First-principles data

Q: What does DFT-HSE06 give for tantalum replacing yttrium (13-fold site) in Y₆Co₂Zn [Immm, #71] (1 in 24)?
A: The electronic DOS in a window of about ±0.4 eV centered on the Fermi energy is 0.713 states/eV per atom.

Task: estimate the DFT-PBEsol result for ordered TiNbSi₁.₂₅Ge₀.₇₅ [Pm, #6].
Answer: electronic DOS in a window of about ±0.4 eV centered on the Fermi energy 0.551 states/eV per atom

Q: What does DFT-r2SCAN give for Nb₂C [P3̄m1, #164]?
A: The electronic DOS in a window of about ±0.4 eV centered on the Fermi energy is 0.441 states/eV per atom.

Q: What does DFT-PBEsol give for a neutral Bi vacancy in Ag2In3Bi [Fmm2] (36-atom cell)?
A: The electronic DOS in a window of about ±0.4 eV centered on the Fermi energy is 0.404 states/eV per atom.

Q: What does DFT-PBEsol give for Ti substituting for Nb in cubic perovskite BaNbO3 [Pm-3m] (12.5% Ti)?
A: The electronic DOS in a window of about ±0.4 eV centered on the Fermi energy is 0.260 states/eV per atom.

Q: What does DFT-PBEsol give for neutral interstitial hydrogen in Ag₂CuSnTe₄ [I4̄2m, #121] (32-atom cell)?
A: The electronic DOS in a window of about ±0.4 eV centered on the Fermi energy is 0.351 states/eV per atom.

Q: What does DFT-r2SCAN give for tin replacing tantalum (site 2 of 2) in HfTa₂NbC₄ [Pmm2, #25] (1 in 8)?
A: The electronic DOS in a window of about ±0.4 eV centered on the Fermi energy is 0.282 states/eV per atom.

Q: What does DFT-PBEsol give for Co₅Ni₃B₄ [Amm2, #38]?
A: The electronic DOS in a window of about ±0.4 eV centered on the Fermi energy is 0.966 states/eV per atom, the DOS spin polarization near EF is -35.23 % and the maximum site-projected spin moment is 0.912 μ_B.

Task: estimate the DFT-HSE06 result for titanium replacing tantalum in ordered Ta₀.₅Nb₀.₅W [P4/mmm, #123] (1 in 8).
Answer: electronic DOS in a window of about ±0.4 eV centered on the Fermi energy 0.709 states/eV per atom

Task: estimate the DFT-PBEsol result for ordered Zn₀.₅Cd₁.₅GePbAs₄ [C2, #5].
Answer: electronic DOS in a window of about ±0.4 eV centered on the Fermi energy 0.204 states/eV per atom and energy relative to the composition-weighted average of Zn₂GePbAs₄ and Cd₂GePbAs₄ in their I4̄2m forms 3.042 meV/atom

Q: What does DFT-HSE06 give for cobalt replacing tantalum in MAX-phase Ta₂GaC (1 in 16)?
A: The electronic DOS in a window of about ±0.4 eV centered on the Fermi energy is 0.283 states/eV per atom.

Q: What does DFT-r2SCAN give for Ta8V3Mo [I4mm]?
A: The electronic DOS in a window of about ±0.4 eV centered on the Fermi energy is 1.298 states/eV per atom and the energy relative to the composition-weighted average of Ta₂Mo and Ta₂V in their P4/mmm forms is -0.218 meV/atom.